Crystal	System	Method	Remark	Result
hydroxylated α-cristobalite SiO2(101) (4.9 OH/nm², as single silanols) with 0.6 HCl/nm² added	recoil ejection of SiCl from the surface, SiCl with 3 Si-O bonds to the surface given a translational kick straight out along the normal, its Si starting 3.51 Å under the highest atom, in a 1.63 nm² cell at 0 K	r²SCAN+rVV10 on r²SCAN geometries	not checked against measurements	frozen-fragment dissociation energy for loss of neutral SiCl 16.14 eV
Si(111):Cl (1 Cl on each outermost Si)	recoil ejection of Si from the surface, outward normal recoil of Si (4 Si-Si surface bonds, depth 2.83 Å below the top atom), cell area 1.15 nm², 0 K	r²SCAN+rVV10 on r²SCAN geometries	the same calculation in r2SCAN missed its lab check on differences between elements' cohesive energies	neutral Si removal energy at frozen geometry 9.10 eV
(110)-oriented molybdenum with 1.2 × 10¹⁴ fluorine atoms/cm² added to its bare surface	recoil ejection of Mo from the surface, Mo kicked along the outward surface normal, bonded to the surface by 10 Mo-Mo and 1 Mo-F bonds, 1.48 Å beneath the topmost atom, 0.84 nm² supercell, T = 0 K	PBEsol on r²SCAN geometries	the same calculation in r2SCAN missed its lab check on differences between elements' cohesive energies	neutral Mo removal energy at frozen geometry 8.63 eV
initially bare Cu(111), then modified (added O: 9.1 per nm²)	recoil ejection of CuO from the surface, kick along the outward normal to the group CuO as a whole with ligands that it shared with its neighbours, which has 6 Cu-Cu, 1 Cu-O and 2 O-Cu bonds to the surface and whose Cu lies 0.75 Å below the highest atom, 0.66 nm² cell at 0 K	r²SCAN+rVV10 on r²SCAN geometries	the same calculation in r2SCAN missed its lab check on differences between elements' cohesive energies	frozen-fragment dissociation energy for loss of neutral CuO 8.00 eV
initially bare monoclinic HfO2(-111), then modified (O replaced by S: 6.9 per nm²)	recoil ejection of HfS from the surface, kick along the outward normal to the group HfS as a whole with ligands that it shared with its neighbours, which has 4 Hf-S and 1 S-Hf bonds to the surface and whose Hf lies 1.21 Å below the highest atom, 1.31 nm² cell at 0 K	HSE06 on r²SCAN geometries	not checked against measurements	frozen-fragment dissociation energy for loss of neutral HfS 12.83 eV
AlN(0001) terminated by OH on 75 % and H2O on 25 % of the top-layer Al atoms	recoil ejection of Al(OH2) from the surface, Al(OH2) with 3 Al-N bonds to the surface given a translational kick straight out along the normal, its Al starting 2.36 Å under the highest atom, in a 1.00 nm² cell at 0 K	PBEsol on r²SCAN geometries	not checked against measurements	frozen-fragment dissociation energy for loss of neutral Al(OH2) 15.13 eV
amorphous InGaZnO4 loaded with 12.0 nm⁻² HCl, starting from the bare surface	recoil ejection of Ga(OH2) from the surface, Ga(OH2) with 4 Ga-O bonds to the surface given a translational kick straight out along the normal, its Ga starting 6.90 Å under the highest atom, in a 1.16 nm² cell at 0 K	PBEsol on r²SCAN geometries	not checked against measurements; a learned potential made the glass	frozen-fragment dissociation energy for loss of neutral Ga(OH2) 14.04 eV